Calculated properties

* amorphous In-Ga-Zn oxide (In:Ga:Zn = 1:3:2), Zn atom (bonded to 4 O; 3.26 Å from the defect) at an O vacancy holding one H (charge -1; as H on metal; the missing O was bonded to 2 Ga and 2 Zn; nearest metals Ga at 1.8 Å, Zn at 2.2 Å, Ga at 2.4 Å, Zn at 3.3 Å and Ga at 3.6 Å): LAK on r2SCAN geometries (remark: such values missed their lab check; a learned potential made the glass; metals trap two of the electrons, and in HSE06 such forms are almost never as stable as charge +1) quadrupole coupling C_Q of ⁶⁷Zn 11.8 MHz
* the gas-phase dissociative ionization e⁻ + ZrCl2(OiPr) → ZrCl2⁺ + OiPr + 2 e⁻: CCSD(T)//ωB97X-D3(BJ) (remark: not checked against measurements) thermochemical threshold energy at 0 K 12.79 eV
* cubic AuAl₂ in Fm-3m, cubic, free-standing 2.97 nm thick (110) film, decomposed using atomic-sphere projections, conduction along [1-10] at 300 K, film of 14 atomic planes: r²SCAN share of the ballistic conductance carried by surface states (over 75% of their weight within 5 Å of the surface) 13 %
* the aqueous equilibrium [Cd(C4H4O6)(H2O)5] ⇌ [Cd(C4H4O6)(OH)(H2O)2]⁻ + 2 H2O + H⁺, ligand, in any protonation state: L-tartrate: r2SCAN-D4/SMD//B3LYP-D4 with no outer waters and a literature proton hydration energy (remark: the same calculation in ωB97M-V/SMD missed its lab check; the method's mean absolute error on like measurements is 4.0 log units) pKa at 25 °C 10.9
* monoclinic InGaZnO₄ in P2/m, monoclinic, pair made of nitrogen incorporated on the oxygen sublattice and a vacancy on the indium sublattice, Ga and Zn ordered in rows, charge -1, spin 1/2, on the In site with 6 O at a mean 2.19 Å and the O site with 1 Ga and 3 In at a mean 2.15 Å, about C1 symmetry, nucleus: In with 6 O at 2.08 to 2.31 Å, 3.11 Å from the atom with the most spin: r2SCAN on HSE06 geometries (remark: this charge is never the stable one; the isotropic part lacks core polarization) isotropic ¹¹⁵In hyperfine coupling a 11.7 MHz, axial ¹¹⁵In hyperfine coupling b (A∥ = a + 2b) 1.81 MHz
* wurtzite GaN in P63mc, O on N's site next to a vacancy of N, net spin 1 μB at charge +1 and 0 μB at charge 0: DD-r2SCAN (remark: such barriers missed their lab check, and real ones can be far lower) classical capture barrier from the configuration-coordinate curves (electron capture at charge +1) 0.00 eV, Marcus capture barrier (electron capture at charge +1) 0.00 eV, classical capture barrier from the configuration-coordinate curves (hole capture at charge 0) 1.60 eV, Marcus capture barrier (hole capture at charge 0) 1.34 eV
* Hf(NEtMe)4 adsorbed on bare Ti(0001), molecularly adsorbed at 0.64 per nm²: r2SCAN+rVV10 (remark: the slab's magnetism is unchecked; the slab's magnetism is probably much exaggerated; at best metastable, as a reacted form is lower in r2SCAN+rVV10) deformation energy of the surface 1.60 eV, deformation energy of the adsorbate 3.27 eV, interaction energy of the deformed adsorbate and surface -7.64 eV, nonlocal dispersion term of the adsorption energy -1.26 eV
* rearranged form of amorphous Si₃N₄ with F and NH, after adsorbing 3.4 HF per nm², removal of one surface atom as SiF4(g), 1.16 nm² surface cell: r2SCAN+rVV10 (remark: not checked against measurements; a rebuilt layer, which a real surface needn't reach; an upper bound; one patch of a glass that a learned potential made) removal energy (at the easiest site found, with any ligands taken from the surface) 3.91 eV
* aqueous conversion of [Mn(C2H5O7P2)(H2O)4]⁻ (octahedral, sextet, ligand bound by 2 phosphoryl O, protonated at alcohol O and phosphoryl O) to [Mn(C2H5O7P2)(H2O)2]⁻ (square pyramidal, sextet, ligand bound by 3 phosphoryl O, protonated at alcohol O and phosphoryl O), balanced by liquid water; ligand, in any protonation state: 1-hydroxyethane-1,1-diphosphonate: PBE0-D3(BJ)/SMD//B3LYP-D4 with no outer waters (remark: not checked against measurements) standard Gibbs energy change at 25 °C 10.5 kJ/mol
* orthorhombic IrSi in Pnma, orthorhombic, dissolved Ga, Δμ_i ≤ 0 and vacancy E_f ≥ 0 as the only bounds on the rich limits, no limits from other compounds: optB86b-vdW on r2SCAN geometries (remark: the same calculation in r2SCAN missed its lab check) equilibrium activation energy of diffusion by Si vacancies, from its most stable site (Ir-rich) 3.18 eV, equilibrium activation energy of diffusion by Si vacancies, from its most stable site (Si-rich) 5.56 eV
* reaction SiH₂(SiH₃)-SiH₃ + F⁻ (Si-Si cleavage, aqueous, Si cluster model), 2 additional explicit water molecules, 1 M etchant, associative mechanism: DLPNO-CCSD(T)/CBS//B3LYP-D4 plus ωB97M-V/SMD solvation (remark: this method missed its lab check; the change with temperature is unreliable; rough, as its top isn't a saddle) log10 of the Eyring rate per bond in s⁻¹ (80 °C, 1 mol/L of etchant) -1.9
* an O vacancy near the interface of HfO2 on Ga-terminated GaAs(001), 5.7 Å into the amorphous HfO2 from interface 2, the lower cation-terminated (001) face of GaAs against HfO2, at a site bonded to 3 Hf, Fermi level at the VBM of GaAs, against O2 molecules: HISS (remark: one site in one model; not converged with the cell's size; not checked against measurements) formation energy (charge +1) 3.91 eV
* the reaction NH2* + O* → NH* + OH* on Mo/Si-terminated tetragonal MoSi2(110): RPBE//rev-vdW-DF2 (remark: not checked against measurements) reaction energy (each species adsorbed separately) 0.16 eV
* α-cristobalite SiO2(101) with 4.9 single silanols per nm², band of the O-H stretch of weakly hydrogen-bonded OH bonded to Si (3 modes per cell) at the reacting site after the step O-MoCl4* + BEt3 → O-MoEtCl3* + BEt2Cl (earlier: MoCl5 binds at O-H and loses Cl as HCl), 1.6 nm² cell: r2SCAN+rVV10 (remark: such values missed their lab check in r2SCAN+rVV10; the product may have lower forms) harmonic wavenumber of the band's lowest mode 3721 cm-1, harmonic wavenumber of the band's highest mode 3763 cm-1
* cubic GaAs in F-43m, cubic, Si on As's site at the As core of the Lomer edge dislocation, Burgers vector 1/2⟨110⟩, line along ⟨110⟩, glide plane (001), core structure: 5/7 ring, one defect per 16.0 Å of line: HSE06 on r2SCAN geometries (remark: the same calculation in r2SCAN missed its lab check in Si; includes the potential of a charged line, which depends on the cell; the crystal between the cell's cores is strongly sheared) binding energy to the dislocation (positive if they attract, Fermi level 0.28 eV above the valence band) 0.83 eV, binding energy to the dislocation (positive if they attract, Fermi level 0.69 eV above the valence band) 0.83 eV
* interstitial Ru in amorphous TiSi₂O₆, energetically preferred site of each cell, arithmetic mean over cells: HSE06 on r2SCAN geometries (remark: not checked against measurements; a learned potential made the glass; an electronic state is unsure; charge or spin leaves the guest in some cells) transition level above valence band (+1/0) 3.71 eV
* chlorinated (-111) surface of monoclinic HfO₂ carrying 2.3 terminal (singly bonded) and 6.9 bridging Cl per nm², C atom (bonded to H and 2 O) of intact adsorbed HCOOH, at a coverage of 0.76/nm²: r2SCAN ΔSCF on r2SCAN+rVV10 geometries (remark: its lab check passed, but had no case like this; less sure, as electrons probably drifted into a level that the hole pulls down) core-level C 1s binding energy (from the vacuum level of the adsorbate-free surface, calibrated to one measured line) 295.36 eV
* CO adsorbed on bare TiC(100), coverage 0.82 per nm², intact: vdW-DF2 (remark: the same calculation in r2SCAN+rVV10 missed its lab check) adsorption energy (negative if bound) -1.22 eV
* cubic GaP in F-43m, cubic, interstitial Ni at the P core of the 90° Shockley partial, Burgers vector 1/6⟨112⟩, line along ⟨110⟩, glide plane (111), core structure: glide set, with the double-period reconstruction, one defect per 15.4 Å of line: HSE06 on r2SCAN geometries (remark: not checked against measurements) most stable charge state (at the core, Fermi level at mid-gap) -2 e, most stable charge state (in the bulk, Fermi level at mid-gap) 0.00 e, transition level above the bulk valence band (+1/0, in the bulk) 0.70 eV
* gas-phase abstraction Mo((CH3)3CN)2Cl2 + SiH3 → Mo((CH3)3CN)2Cl + SiH3Cl: ωB97M-V//ωB97X-D3(BJ) (remark: this method missed its lab check on activation energies) activation enthalpy at 298 K (from separated reactants, doublet path) -46.2 kJ/mol
* reaction HCl* → Cl* + H* on Ni-terminated δ-Ni2Si(100) (axes b < a < c) precovered with 3.8 SiCl per nm², surface cell area 1.05 nm²: RPBE//rev-vdW-DF2 (remark: any barrier to entering the layer is left out) energy of the transition state relative to the gas-phase reactant -0.03 eV
* amorphous Ga-Zn-O with Ga:Zn = 5:1, Zn atom (neighbours O at 1.90, 1.91 and 1.94 Å; nearest metal Ga at 3.04 Å; 4.52 Å from the defect) at an O vacancy with one H 2.9 Å away (charge 0; as H on metal; the missing O was bonded to 3 Ga; the metals nearest to the vacant site are Ga at 1.7 Å, Ga at 1.8 Å, Ga at 2.2 Å, Ga at 3.4 Å and Ga at 3.4 Å): r²SCAN (remark: a learned potential made the glass; this form is never the stable one in HSE06) net s spin on the atom (in its PAW sphere) 0.003 electrons, net p spin on the atom (in its PAW sphere) 0.003 electrons, net d spin on the atom (in its PAW sphere) 0.003 electrons
* amorphous Ga2O3, Ga atom (bonded to 4 O and 1 H; to 4 O without the defect; 1.78 Å from the defect) at interstitial H (charge -1; as H on metal; nearest metals Ga at 1.6 Å, Ga at 1.8 Å, Ga at 2.8 Å, Ga at 2.9 Å and Ga at 3.0 Å): LAK on r2SCAN geometries (remark: such values missed their lab check; a learned potential made the glass; usually not the lowest form at this charge) quadrupole coupling C_Q of ⁷¹Ga -20.6 MHz
* clausthalite (PbSe), iridium incorporated on the lead sublattice: HSE (remark: this method missed its lab check) highest stable charge 1 e, lowest stable charge 0.00 e
* zircon-type ZrSiO₄, pair made of fluorine incorporated on the oxygen sublattice and an interstitial hydrogen atom, charge 0, C1 symmetry, atom: the defect's F, with 1 H, 1 Si, 2 Zr and 4 O as neighbours: r²SCAN single-atom (Einstein) wavenumber (stiffest axis, with all other atoms held) 385 cm-1, single-atom (Einstein) wavenumber (middle axis, with all other atoms held) 358 cm-1, single-atom (Einstein) wavenumber (softest axis, with all other atoms held) 317 cm-1
* amorphous In-Zn-O with In:Zn = 2:1, Zn atom (bonded to 4 O; 3.43 Å from the defect) at interstitial H (charge -1; as H on metal; nearest metals Zn at 1.7 Å, In at 1.9 Å, Zn at 2.8 Å, Zn at 3.0 Å and Zn at 3.4 Å): LAK on r2SCAN geometries (remark: such values missed their lab check; a learned potential made the glass; usually not the lowest form at this charge; includes a lasting rearrangement of the glass) quadrupole coupling C_Q of ⁶⁷Zn 14.3 MHz
* amorphous In-Ga oxide (In:Ga = 3:1), O atom (bonded to 3 In and 1 Ga; to 2 In and 1 Ga without the defect; 2.56 Å from the defect) at an O vacancy holding two H (charge +2; as one H on metal and a hydroxyl; the missing O was bonded to 3 In and 1 Ga; nearest metals Ga at 2.0 Å, In at 2.1 Å, In at 2.2 Å, In at 2.4 Å and In at 3.6 Å): HSE06 on r2SCAN geometries (remark: such values missed their lab check; a learned potential made the glass) quadrupole coupling C_Q of ¹⁷O 3.10 MHz
* vitreous Si₄O₅N₂, reaction Si-N + HBr → Si-Br + H-N of one molecule with one Si-N bond, for one 1.75 Å bond between the attacked Si (bound to 2 O, 2 N) and the leaving N (bound to 3 Si, at 115° and 129° to the bond), selected for a low-energy transition state: r2SCAN+rVV10 (remark: barely checked against measurements; a learned potential made the glass; probably about 0.2 eV too low, to judge by coupled cluster on molecules; the attacked bond doesn't fully break) transition-state energy (relative to the free gas and the empty glass) -0.07 eV, activation barrier (from the molecule's lowest state beside the bond) 0.36 eV
* monolayer hexagonal BN (h-BN), freestanding, one impact of a neutral 5 eV H atom, normal incidence, on a line 0.71 Å from B and 0.73 Å from N, both at the top, slab at 0 K, depth measured down from the highest host atom, negative above it: r2SCAN molecular dynamics (remark: one trajectory, not a mean) kinetic energy of the projectile (at 14.2 fs) 3.27 eV, kinetic energy of the projectile (at 16.7 fs) 3.44 eV, kinetic energy of the projectile (at 19.1 fs) 3.42 eV
* the reaction N2H4* + O* → NH2NH* + OH* on Ru(10-15) precovered with 8.9 O per nm², 1.35 nm² cell: RPBE//rev-vdW-DF2 (remark: not checked against measurements; the layer rearranges into a higher form than its reference, and a lower one may exist; the search may have missed a lower arrangement of the layer) reaction energy (each species adsorbed separately) -0.15 eV
* intermediate in the aqueous cleavage of the Ge-O bond of Ge(OH)3-OSiH3 (a cluster model of SiGe's oxide) by OH⁻, 2 further explicit waters, etchant at 1 mol/L, associative path; at this point: adduct: B3LYP-D4/C-PCM Ge-O distance (bond to the leaving group) 1.897 Å
* gaseous IrCp(CO)(NCMe), name: (acetonitrile)(carbonyl)(cyclopentadienyl)iridium: r2SCAN-D4//ωB97X-D3(BJ) (remark: not checked against measurements; the ion may have a lower form) adiabatic electron affinity 0.68 eV